First-principles data

According to r²SCAN+rVV10, tellurium-doped HfO2 in the polar Pca2_1 phase, Te on 6.25% of cation sites (fully relaxed (zero stress), one Hf30Te2O64 SQS realization, single ferroelectric domain, Voigt axes 1 ∥ long lattice vector and 3 ∥ P counted from fluorite) (remark: not checked against measurements) has a C11 of 389 GPa, a C22 of 393 GPa, a C33 of 387 GPa, a C23 of 130 GPa, a C13 of 118 GPa and a C12 of 155 GPa.
According to LDA, polar orthorhombic (Pca21) HfO2 with W on 12.5% of the cation sites and compensating vacancies on 6.25% of the cation sites (stress-free, one quasi-random Hf26W4O64 cell, single domain, axis 1 the long one and 3 along the polarization as counted from fluorite) (remark: not checked against measurements) has a C11 of 276 GPa, a C22 of 316 GPa, a C33 of 335 GPa, a C23 of 101 GPa, a C13 of 82 GPa and a C12 of 98 GPa.
At the LDA level, the polar o-phase of Hf0.5Zr0.5O2 (Pca2₁) (fully relaxed (zero stress), one Hf16Zr16O64 SQS realization, single ferroelectric domain, Voigt axes 1 ∥ long lattice vector and 3 ∥ P counted from fluorite) (remark: not checked against measurements) shows a C11 of 419 GPa, a C22 of 407 GPa, a C33 of 388 GPa, a C23 of 137 GPa, a C13 of 133 GPa and a C12 of 171 GPa.
According to PBEsol, wurtzite Al0.67Sc0.33N with 18.8% Zn on the cation sublattice compensated by V_N on 6.25% of N sites (zero external stress, random alloy modelled by one Al23Sc16Zn9N45 SQS, no domain walls) (remark: not checked against measurements) has a C11 of 236 GPa, a C12 of 133 GPa, a C13 of 111 GPa, a C33 of 144 GPa and a C44 of 78 GPa.